Calculated properties

Formula	Case	Theory	Remark	ε(+1/0) − E_VBM (monolayer WS2) [eV]
V_O near the a-HfO2/1L-WS2 interface	3.0 Å deep in the a-HfO2 layer measured from interface 2, bonded to 4 Hf	TASK	one site in one model; one charge is only metastable; the same calculation in HSE06 missed its lab check	2.49